Computed values

optB88-vdW//r2SCAN+rVV10 run on Si0.5Ge0.5(100)-(2×1), with one Cl on each dimer atom, reaction Cl* + AsH3 → AsH2* + HCl, 1.22 nm² cell (remark: not checked against measurements; one random arrangement of the alloy) finished: ΔE_r for forming the adsorbed products from the non-interacting reactants = 0.23 eV, energy of the separated products relative to the separated reactants = 0.25 eV, E_des of the gaseous product = 0.02 eV
r2SCAN on r2SCAN+rVV10 geometries run on carbon-bridged OSG (SiCOH) with bridging CH2:O = 1:3 (model Si32C16O48H32), reaction Si-O + H2O → Si-OH + H-O of one molecule with one Si-O bond, one bond chosen as representative, 1.64 Å long, coordination 2 O + 2 C at the attacked Si and 2 Si at the leaving O, angle at that O 131° (remark: the same calculation in r2SCAN+rVV10 missed its lab check on reaction energies; the glass is a bond-switching model) finished: energy of reaction from the separated gas molecule and glass, negative when energetically favored = 1.01 eV
RPBE//rev-vdW-DF2 run on the reaction Ti(CH3CH(CH2)CH3)I3* + H* → TiI3* + CH3CH(CH3)CH3* on Al-terminated γ-TiAl(110) (remark: this method puts whole depositions too far uphill) finished: surface reaction energy ΔE, each adsorbate in its own cell = -0.76 eV
RPBE//r2SCAN+rVV10 run on clean Ru(0001) surface, reaction Si(OH)(OtBu)3 → C12H27O4Si* + H* (by O-H scission; Si(OH)(OtBu)3 = tris(tert-butoxy)(hydroxy)silane), surface cell area 1.01 nm² (remark: not checked against measurements) finished: ΔE_rxn (separated reactants → adsorbed products, surface annealed) = 0.59 eV